Calculated properties

optB86b-vdW on r2SCAN geometries gives Os diffusing by the vacancy mechanism in ruthenium metal (Ru) (space group P63/mmc, no. 194) (occupying the Ru lattice site, associated with a missing Ru atom) (remark: the same calculation in r2SCAN missed its lab check on differences between solutes) an activation energy of diffusion with equilibrium vacancies of 5.51 eV and an activation energy of diffusion at a fixed vacancy concentration of 2.58 eV. PBEsol on r2SCAN geometries gives Ga diffusing by the vacancy mechanism in Ti2AlC (space group P63/mmc, no. 194) (occupying the Al lattice site, associated with a missing Al atom) (remark: the same calculation in r2SCAN missed its lab check; diffusion in real samples may be far faster) an activation energy of diffusion with equilibrium vacancies (against bulk Al) of 3.82 eV. RPBE on r2SCAN geometries gives Ga migration by the vacancy mechanism in CoSi2 (space group Fm-3m) (on Si's site, paired with a vacancy of Si, rich limits set by the pure elements or spontaneous vacancies, ignoring other compounds) (remark: the same calculation in r2SCAN missed its lab check; a structure wasn't relaxed in its final electronic state; a saddle isn't fully relaxed; an upper bound; diffusion in real samples may be far faster) an activation energy of diffusion with equilibrium vacancies (Co-rich) of 2.78 eV and an activation energy of diffusion with equilibrium vacancies (Si-rich) of 3.40 eV. DFT-r2SCAN predicts that Fe diffusing by the vacancy mechanism in tantalum metal (Ta) (space group Im-3m, no. 229) (occupying the Ta lattice site, associated with a missing Ta atom) (remark: this method missed its lab check on differences between solutes) has an activation energy of diffusion with equilibrium vacancies of 4.13 eV and an activation energy of diffusion at a fixed vacancy concentration of 0.96 eV. DFT-r2SCAN predicts that Bi migration by the vacancy mechanism in Os (space group P63/mmc) (on Os's site, paired with a vacancy of Os) (remark: this method missed its lab check on differences between solutes) has an activation energy of diffusion with equilibrium vacancies of 5.53 eV and an activation energy of diffusion at a fixed vacancy concentration of 2.25 eV. optB86b-vdW on r2SCAN geometries predicts that Cd migration by the vacancy mechanism in W (space group Im-3m) (on W's site, paired with a vacancy of W) (remark: the same calculation in r2SCAN missed its lab check on differences between solutes) has an activation energy of diffusion with equilibrium vacancies of 4.56 eV and an activation energy of diffusion at a fixed vacancy concentration of 1.29 eV. optB86b-vdW on r2SCAN geometries predicts that Cd diffusing by the vacancy mechanism in nickel disilicide (NiSi2) (space group Fm-3m, no. 225) (substitutional on the Si site, paired with a Si vacancy, chemical potentials limited by the elemental phases or spontaneous vacancy formation, competing compounds neglected) (remark: the same calculation in r2SCAN missed its lab check; an upper bound; diffusion in real samples may be far faster) has an activation energy of diffusion with equilibrium vacancies (Ni-rich) of 1.29 eV and an activation energy of diffusion with equilibrium vacancies (Si-rich) of 1.78 eV. optB86b-vdW on r2SCAN geometries gives Ga migration by the vacancy mechanism in TiB2 (space group P6/mmm) (on Ti's site, paired with a vacancy of Ti, rich limits set by the pure elements or spontaneous vacancies, ignoring other compounds) (remark: the same calculation in r2SCAN missed its lab check; may not be converged with the cell's size; an upper bound; diffusion in real samples may be far faster) an activation energy of diffusion with equilibrium vacancies (Ti-rich) of 10.19 eV and an activation energy of diffusion with equilibrium vacancies (B-rich) of 6.90 eV. PBEsol on r2SCAN geometries predicts that Ga diffusing by the vacancy mechanism in vanadium mononitride (VN) (space group P-6m2, no. 187) (substitutional on the N site, paired with a N vacancy, chemical potentials limited by the elemental phases or spontaneous vacancy formation, competing compounds neglected) (remark: the same calculation in r2SCAN missed its lab check; a structure wasn't relaxed in its final electronic state; an upper bound; diffusion in real samples may be far faster) has an activation energy of diffusion with equilibrium vacancies (V-rich) of 3.87 eV and an activation energy of diffusion with equilibrium vacancies (N-rich) of 6.63 eV. optB86b-vdW on r2SCAN geometries predicts that La diffusing by the vacancy mechanism in copper (Cu) (space group Fm-3m, no. 225) (occupying the Cu lattice site, associated with a missing Cu atom) (remark: the same calculation in r2SCAN missed its lab check on differences between solutes) has an activation energy of diffusion with equilibrium vacancies of 1.09 eV and an activation energy of diffusion at a fixed vacancy concentration of -0.05 eV. optB86b-vdW on r2SCAN geometries predicts that Y diffusing by the vacancy mechanism in zirconium mononitride (ZrN) (space group Fm-3m, no. 225) (substitutional on the Zr site, paired with a Zr vacancy, chemical potentials limited by the elemental phases or spontaneous vacancy formation, competing compounds neglected) (remark: the same calculation in r2SCAN missed its lab check; diffusion in real samples may be far faster) has an activation energy of diffusion with equilibrium vacancies (Zr-rich) of 7.23 eV and an activation energy of diffusion with equilibrium vacancies (N-rich) of 4.41 eV. DFT-r2SCAN predicts that Rh diffusing by the vacancy mechanism in dimolybdenum carbide (Mo2C) (space group Pbcn, no. 60) (Mo-site substitution plus Mo vacancy, a < c < b cell convention, element-rich limits at the elemental phases or spontaneous vacancy onset, ignoring other compounds) (remark: this method missed its lab check; diffusion in real samples may be far faster) has an activation energy of diffusion with equilibrium vacancies (Mo-rich) of 4.85 eV and an activation energy of diffusion with equilibrium vacancies (C-rich) of 4.60 eV. optB86b-vdW on r2SCAN geometries predicts that Cd migration by the vacancy mechanism in RhSi (space group Pnma) (on Si's site, paired with a vacancy of Si, axes b < a < c, rich limits set by the pure elements or spontaneous vacancies, ignoring other compounds) (remark: the same calculation in r2SCAN missed its lab check; diffusion in real samples may be far faster) has an activation energy of diffusion with equilibrium vacancies (Rh-rich) of 2.18 eV and an activation energy of diffusion with equilibrium vacancies (Si-rich) of 3.75 eV. PBEsol on r2SCAN geometries gives Pd migration by the vacancy mechanism in WC (space group P-6m2) (on C's site, paired with a vacancy of C, rich limits set by the pure elements or spontaneous vacancies, ignoring other compounds) (remark: the same calculation in r2SCAN missed its lab check; an upper bound; diffusion in real samples may be far faster) an activation energy of diffusion with equilibrium vacancies (W-rich) of 5.00 eV and an activation energy of diffusion with equilibrium vacancies (C-rich) of 5.49 eV. DFT-r2SCAN gives Au diffusing by the vacancy mechanism in vanadium aluminum carbide (V2AlC) (space group P63/mmc, no. 194) (occupying the Al lattice site, associated with a missing Al atom) (remark: this method missed its lab check; diffusion in real samples may be far faster) an activation energy of diffusion with equilibrium vacancies (against bulk Al) of 3.77 eV. DFT-r2SCAN predicts that Cr diffusing by the vacancy mechanism in hafnium (Hf) (space group P63/mmc, no. 194) (occupying the Hf lattice site, associated with a missing Hf atom) (remark: this method missed its lab check on differences between solutes) has an activation energy of diffusion with equilibrium vacancies of 3.34 eV and an activation energy of diffusion at a fixed vacancy concentration of 0.82 eV. PBEsol on r2SCAN geometries gives Li diffusing by the vacancy mechanism in molybdenum phosphide (MoP) (space group P-6m2, no. 187) (substitutional on the Mo site, paired with a Mo vacancy, chemical potentials limited by the elemental phases or spontaneous vacancy formation, competing compounds neglected) (remark: the same calculation in r2SCAN missed its lab check; a structure wasn't relaxed in its final electronic state; a saddle isn't fully relaxed; diffusion in real samples may be far faster) an activation energy of diffusion with equilibrium vacancies (Mo-rich) of 6.37 eV and an activation energy of diffusion with equilibrium vacancies (P-rich) of 4.84 eV. optB86b-vdW on r2SCAN geometries gives Mo migration by the vacancy mechanism in Ti3SiC2 (space group P63/mmc) (on Si's site, paired with a vacancy of Si) (remark: the same calculation in r2SCAN missed its lab check; diffusion in real samples may be far faster) an activation energy of diffusion with equilibrium vacancies (against bulk Si) of 3.18 eV. PBEsol on r2SCAN geometries gives Rh diffusing by the vacancy mechanism in gold (Au) (space group Fm-3m, no. 225) (occupying the Au lattice site, associated with a missing Au atom) (remark: the same calculation in r2SCAN missed its lab check on differences between solutes) an activation energy of diffusion with equilibrium vacancies of 2.19 eV and an activation energy of diffusion at a fixed vacancy concentration of 1.54 eV. optB86b-vdW on r2SCAN geometries predicts that Ir diffusing by the vacancy mechanism in tungsten semicarbide (W2C) (space group P-31m, no. 162) (substitutional on the W site, paired with a W vacancy, chemical potentials limited by the elemental phases or spontaneous vacancy formation, competing compounds neglected) (remark: the same calculation in r2SCAN missed its lab check; diffusion in real samples may be far faster) has an activation energy of diffusion with equilibrium vacancies (W-rich) of 4.12 eV and an activation energy of diffusion with equilibrium vacancies (C-rich) of 4.04 eV. PBEsol on r2SCAN geometries gives Au diffusing by the vacancy mechanism in zirconium disilicide (ZrSi2) (space group Cmcm, no. 63) (Si-site substitution with a V_Si partner, c < a < b setting, rich conditions bounded by elemental references or zero vacancy formation energy, other phases neglected) (remark: the same calculation in r2SCAN missed its lab check; diffusion in real samples may be far faster) an activation energy of diffusion with equilibrium vacancies (Zr-rich) of 1.66 eV and an activation energy of diffusion with equilibrium vacancies (Si-rich) of 2.80 eV.